Simulation summary

| Crystal | Symmetry | Case | Functional | Distance from the As atom to its nearest neighbour, P (charge -1) [Å] | Displacement of the As atom from the lattice site (charge -1) [Å] | Distance from the As atom to its nearest neighbour, P (charge -2) [Å] | Displacement of the As atom from the lattice site (charge -2) [Å] |
|---|---|---|---|---|---|---|---|
| tetragonal InAlP2 | P-4m2 | substitutional As on the In site | DD-RSH-CAM | 2.43 | 0.53 | 2.39 | 0.88 |